Simulation summary

## the gas-phase protolysis NbBr5 + (CH3)2NNH2 → Nb(CH3N(CH3)NH)Br4 + HBr
ωB97X-D3(BJ) results
internuclear separation of the reacting Nb–Br bond in the first reactant: 2.45 angstrom
BO_Mayer(Nb–Br) of the reacting bond in reactant 1: 1.16
q_Hirshfeld(Nb) in the first reactant: 0.61 e
bond distance d(H–N) (reactant 2, reacting bond): 1.01 angstrom
Mayer's bond order for the reacting hydrogen-nitrogen bond in the second-listed reactant: 0.99